{"compound": "dissociative electron attachment to gas-phase SnH₂I₂ yielding SnHI₂⁻ + H", "method": "CCSD(T)//ωB97X-D3(BJ)", "remark": "not checked against measurements", "thermochemical threshold energy at 0 K [eV]": -0.44}
{"compound": "gas-phase dissociative ionization e⁻ + GaH(NMe2)2 → Ga(NMe2)2 + H⁺ + 2 e⁻", "method": "ωB97M-V//ωB97X-D3(BJ)", "remark": "not checked against measurements", "thermochemical threshold energy at 0 K [eV]": 16.95}
{"compound": "gas-phase dissociative electron attachment e⁻ + ZnH(NHtBu) → ZnH + NHtBu⁻", "method": "ωB97M-V//ωB97X-D3(BJ)", "remark": "not checked against measurements", "thermochemical threshold energy at 0 K [eV]": 2.63}
{"compound": "gas-phase dissociative electron attachment e⁻ + nBuSH → CH3CH2CH2CH2S⁻ + H", "system": "parent molecule: 1-butanethiol", "method": "PBE0-D3(BJ)//ωB97X-D3(BJ)", "remark": "not checked against measurements", "thermochemical threshold energy at 0 K [eV]": 1.73}
{"compound": "electron-impact polar dissociation of Fe(C₆H₆) gas to Fe⁻ + C₆H₆⁺", "method": "B2GP-PLYP-D3(BJ)//ωB97X-D3(BJ)", "remark": "not checked against measurements", "thermochemical threshold energy at 0 K [eV]": 9.26}
{"compound": "formation of the CrF₃⁺/O⁻ ion pair in electron collisions with free CrOF₃ molecules", "method": "PBE0-D3(BJ)//ωB97X-D3(BJ)", "remark": "not checked against measurements", "thermochemical threshold energy at 0 K [eV]": 13.53}
{"compound": "the gas-phase dissociative electron attachment e⁻ + AlH3(NCMe) → AlH2(NCMe)⁻ + H", "system": "NCMe: acetonitrile", "method": "PBE0-D3(BJ)//ωB97X-D3(BJ)", "remark": "not checked against measurements", "thermochemical threshold energy at 0 K [eV]": 2.48}
{"compound": "gas-phase ion-pair formation e⁻ + La(iPrCp) → La⁺ + iPrCp⁻ + e⁻", "method": "r²SCAN-D4//ωB97X-D3(BJ)", "remark": "not checked against measurements; a ground state's spin is unsure; an atom's spin-orbit lowering may be too small", "thermochemical threshold energy at 0 K [eV]": 7.81}
{"compound": "gas-phase ion-pair formation e⁻ + GaMe2(NHMe) → GaMe2⁻ + NHMe⁺ (rearranged) + e⁻", "method": "r²SCAN-D4//ωB97X-D3(BJ)", "remark": "not checked against measurements", "thermochemical threshold energy at 0 K [eV]": 8.75}
{"compound": "formation of the GeO⁺/H⁻ ion pair in electron collisions with free Ge(O)H molecules", "method": "PBE0-D3(BJ)//ωB97X-D3(BJ)", "remark": "not checked against measurements", "thermochemical threshold energy at 0 K [eV]": 10.86}
{"compound": "the gas-phase dissociative ionization e⁻ + Al(O)H → AlO + H⁺ + 2 e⁻", "method": "PBE0-D3(BJ)//ωB97X-D3(BJ)", "remark": "not checked against measurements", "thermochemical threshold energy at 0 K [eV]": 16.55}
{"compound": "the gas-phase dissociative electron attachment e⁻ + Et2O → CH3CH2OCH2CH2⁻ (as loosely held pieces) + H", "system": "parent molecule: diethyl ether", "method": "ωB97M-V//ωB97X-D3(BJ)", "remark": "not checked against measurements", "thermochemical threshold energy at 0 K [eV]": 3.19}
{"compound": "gas-phase ion-pair formation e⁻ + tmeda → (CH3)2NCH2CH2⁺ (rearranged) + NMe2⁻ + e⁻", "system": "parent molecule: tetramethylethylenediamine", "method": "PBE0-D3(BJ)//ωB97X-D3(BJ)", "remark": "not checked against measurements", "thermochemical threshold energy at 0 K [eV]": 7.43}
{"compound": "gas-phase ion-pair formation e⁻ + Mo(NCMe) → Mo⁻ + MeCN⁺ + e⁻", "system": "NCMe: acetonitrile", "method": "r²SCAN-D4//ωB97X-D3(BJ)", "remark": "not checked against measurements", "thermochemical threshold energy at 0 K [eV]": 12.13}
{"compound": "the gas-phase dissociative electron attachment e⁻ + RhMe(CO)4 → Rh(CO)4 + CH3⁻", "method": "B2GP-PLYP-D3(BJ)//ωB97X-D3(BJ)", "remark": "not checked against measurements", "thermochemical threshold energy at 0 K [eV]": 2.14}
{"compound": "gas-phase dissociative electron attachment e⁻ + Mo(O)MeCl → Mo(O)Me⁻ + Cl", "method": "r²SCAN-D4//ωB97X-D3(BJ)", "remark": "not checked against measurements; a ground state's spin is unsure", "thermochemical threshold energy at 0 K [eV]": 3.82}
{"compound": "dissociative electron attachment to gas-phase C₃H₆ yielding CH₃CCH₂⁻ + H", "system": "parent molecule: propene", "method": "PBE0-D3(BJ)//ωB97X-D3(BJ)", "remark": "not checked against measurements", "thermochemical threshold energy at 0 K [eV]": 3.93}
{"compound": "ionizing electron–Mo(C₆H₆)(CO) collision in the gas phase that yields the Mo(C₆H₆) cation, a neutral CO fragment and 2 free electrons", "method": "ωB97M-V//ωB97X-D3(BJ)", "remark": "not checked against measurements; far from the other functionals", "thermochemical threshold energy at 0 K [eV]": 7.69}
{"compound": "gas-phase dissociative electron attachment e⁻ + Zn(NEt2)2 → Zn(NEt2) + NEt2⁻", "method": "PBE0-D3(BJ)//ωB97X-D3(BJ)", "remark": "not checked against measurements", "thermochemical threshold energy at 0 K [eV]": 2.42}
{"compound": "dissociative attachment process e + AlClI → I⁻ + AlCl in the gas phase", "method": "ωB97M-V//ωB97X-D3(BJ)", "remark": "not checked against measurements", "thermochemical threshold energy at 0 K [eV]": -1.59}
{"compound": "the gas-phase dissociative electron attachment e⁻ + tBuCHO → CH3C(CH2)(CH3)CHO + H⁻", "system": "parent molecule: 2,2-dimethylpropanal", "method": "B2GP-PLYP-D3(BJ)//ωB97X-D3(BJ)", "remark": "not checked against measurements", "thermochemical threshold energy at 0 K [eV]": 3.72}
{"compound": "dissociative electron attachment to gas-phase Ir(NH₂)₂ producing Ir(NH₂)⁻ and NH₂", "method": "CCSD(T)//ωB97X-D3(BJ)", "remark": "not checked against measurements", "thermochemical threshold energy at 0 K [eV]": 2.62}
{"compound": "ionizing electron–Mo(CO)(PH₃) collision in the gas phase that yields the Mo(PH₃) cation, a neutral CO fragment and 2 free electrons", "method": "PBE0-D3(BJ)//ωB97X-D3(BJ)", "remark": "not checked against measurements; a ground state's spin is unsure; the neutral has a lower form", "thermochemical threshold energy at 0 K [eV]": 7.11}
{"compound": "gas-phase ion-pair formation e⁻ + MoCp(OMe)2 → MoCp(OMe)⁺ + OCH3⁻ + e⁻", "method": "r²SCAN-D4//ωB97X-D3(BJ)", "remark": "not checked against measurements", "thermochemical threshold energy at 0 K [eV]": 7.65}